aqueous conversion of [TiOCl3(H2O)2]⁻ (distorted octahedral, singlet) to [TiOCl3]⁻ (tetrahedral, singlet), balanced with H2O(l)
functional: ωB97M-V/SMD//B3LYP-D4 with no outer waters
remark: not checked against measurements
change in standard Gibbs free energy at 25 °C: 6.7 kJ mol⁻¹